## LaAgTe₂ in P2₁/c, monoclinic
r²SCAN+rVV10 results
EFG tensor eigenvalue Vzz for Ag: 3.35 ×10²¹ V/m²
η of the EFG at Ag: 0.21
EFG tensor eigenvalue Vzz for La: 2.98 ×10²¹ V/m²
η of the EFG at La: 0.50
La NQCC (absolute value): 14.9 MHz
highest La NQR frequency: 3.10 MHz

## ZnBeSe₂ in P4̄m2, tetragonal
DFT-r2SCAN results
EFG tensor eigenvalue Vzz for Zn: -1.78 ×10²¹ V/m²
η of the EFG at Zn: 0.00
Zn NQCC (absolute value): 5.24 MHz
highest Zn NQR frequency: 1.57 MHz
EFG tensor eigenvalue Vzz for Be: 0.094 ×10²¹ V/m²
η of the EFG at Be: 0.00